DFT results

zinc-blende GaAs (F-43m), Zn on Ga's site next to a vacancy of As, charge -1, spin 1/2, about Cs symmetry, nucleus: As with 4 Ga at 2.44 to 2.49 Å, 2.49 Å from the atom with the most spin, mean of 2 alike; DD-PBE0 on HSE06 geometries (remark: this charge is never the stable one; the isotropic part lacks core polarization); isotropic ⁷⁵As hyperfine coupling a 119 MHz; axial ⁷⁵As hyperfine coupling b (A∥ = a + 2b) 16.6 MHz